[EAM (force field)] CoPdPt3Ni4 in Fmm2, orthorhombic: volume = 12.5 Å³ per atom